formula, space group, theory, remark, "E_mix (ref. Cs2PbClBr5 and Cs2PbClI5, both I4mm) [meV/atom]"
Cs2PbClI4Br, I4mm, HSE06, doubtful: the cell and its end members may not have kept one structure, 3.048
Cs2PbClI3Br2, Fmm2, HSE06, doubtful: the cell and its end members may not have kept one structure, 3.627